Computed values

Hf₃ZrS₇Te in P3m1, trigonal, arsenic-on-sulfur substitution (AsS) (site 4 of 7), on 1 of 28 sublattice sites by SevenNet-l3i5 (machine-learned potential) (remark: doubtful: it includes the strain energy of another functional's geometry) → substitution energy 2.29 eV
α′-Ag3In in Pm-3m, Pd substituting for In, 1 in 8 by PBEsol+SOC (remark: doubtful) → substitution energy -0.12 eV
wurtzite-stannite Ag₂HgSnSe₄, tellurium-on-silver substitution (TeAg), on 1 of 8 sublattice sites by GGA-PBEsol → substitution energy 1.34 eV
YAgS₂ in P3m1, trigonal, cadmium-on-silver substitution (CdAg), on 1 of 9 sublattice sites by LDA (remark: doubtful: it includes the strain energy of another functional's geometry) → substitution energy 0.71 eV
Cr2Ti2WC5 in R-3m, V substituting for W, 1 in 4 by vdW-DF2 (remark: doubtful: it includes the strain energy of another functional's geometry) → substitution energy -1.29 eV
ZnTiSiO₅ in Cc, monoclinic, indium-on-zinc substitution (InZn), on 1 of 4 sublattice sites by HSE → substitution energy 1.12 eV
Ti₅Ni₄P₄ in P1̄, triclinic, cobalt-on-nickel substitution (CoNi), on 1 of 8 sublattice sites by r²SCAN → substitution energy 0.35 eV
Mg4SeTe3 in R3m, Bi substituting for Se, 1 in 4 by GGA-PBEsol → substitution energy 3.18 eV